Compound & Space group & System & Method & Remark & Lattice thermal conductivity at 300 K (1e17 defects/cm³) [W/(m K)] & Lattice thermal conductivity at 300 K (1e18 defects/cm³) [W/(m K)] & Lattice thermal conductivity at 300 K (1e19 defects/cm³) [W/(m K)] & Lattice thermal conductivity at 300 K (1e20 defects/cm³) [W/(m K)] & Lattice thermal conductivity at 300 K (1e21 defects/cm³) [W/(m K)] \\
\hline
zinc indium gallium oxide (ZnInGaO$_{4}$) & R3m, rhombohedral & Sr atom occupying a Ga lattice site, ordered model, charge -1, no free-carrier scattering, averaged over directions & PBEsol (partly with r2SCAN force constants) + T-matrix and Boltzmann transport & the same calculation in r2SCAN missed its lab check on dopants that give free carriers; the defect's scattering is probably a little low; the real, disordered material conducts heat much less well & 22.7 & 22.6 & 21.6 & 17.4 & 10.2 \\
wurtzite AlN & P63mc & Ir on Al's site, charge -1, 3 unpaired electrons, no free-carrier scattering, averaged over directions & r2SCAN + T-matrix and Boltzmann transport & this method missed its lab check on dopants that give free carriers; the defect's scattering is probably a little low; leaves out scattering by the defect's spin or reorientation & 341 & 322 & 256 & 112 & 25.4 \\